First-principles data

- aragonite-type praseodymium borate: HSE06 electronic permittivity 3.39, refractive index 1.84, birefringence 0.095, reflectance below the gap 0.088, electronic polarisability 6.37 Å³ per formula unit
- TlDyTe2 in R-3m: r2SCAN + SOC (remark: The undoped crystal's own electrons and holes change the coefficient by 10 μV/K or more up to 10¹⁸ per cm³ at 900 K, and the second set's often at heavier doping and lower temperature too. Those values hang on the gap, and on giving electrons and holes the same relaxation time. r2SCAN usually makes a gap too narrow. In the DFT code and without spin-orbit coupling, HSE06 gives these bands a gap of 0.95 eV) undoped conductivity over relaxation time (600 K) 0.015 ×10¹⁸ per Ω m s, undoped conductivity over relaxation time (900 K) 0.20 ×10¹⁸ per Ω m s